Calculated properties

When Ti8ON in P4/mmm is calculated with r²SCAN (remark: the magnetic order is undecided), the net magnetic moment is 0.00 μB/atom.